Compound; Space group; System; Functional; Surface energy [J/m^2]
ZrSc5C4; #12; (100) face; r²SCAN; 1.12
Y5Si3; #193; (10-10) face; r²SCAN; 1.34